Computed values

Crystal, Symmetry, Theory, Remark, Formation energy [eV per atom]
ZrPt2Ga, P63/mmc, RPA@r2SCAN, doubtful: it includes the strain energy of another functional's geometry, -1.03